8-formula-unit perovskite BaTiO3 supercell with 2 K for Ba and 2 Ta for Ti, solid solution modeled by a single SQS, zero applied stress, Cm space group, a ≤ b ≤ c in pseudocubic notation by LDA (remark: not checked against measurements; includes local shifts around the defects) → mean polar displacement of Ti along a 0.070 Å, mean polar displacement of Ti along b 0.070 Å, mean polar displacement of Ti along c 0.118 Å
perovskite-type SrTiO3 in which calcium replaces 1 of the strontium atoms and zirconium replaces 1 of the titanium atoms in 8 formula units, P1, one SQS, σij = 0, pseudocubic frame with a ≤ b ≤ c by PBEsol (remark: not checked against measurements; the perovskite cell's tilts and polarity may come from its cation order; omits the quantum motion that keeps real SrTiO3 non-polar; includes local shifts around the defects) → mean polar displacement of Ti along a 0.073 Å, mean polar displacement of Ti along b 0.057 Å, mean polar displacement of Ti along c 0.087 Å